Calculations on a neutral Zn vacancy in MgZnO2 (P-4m2) (32-atom cell) with r2SCAN meta-GGA yield a net spin moment of the cell of 2 μB and a largest spin moment on one atom of 0.315 μB.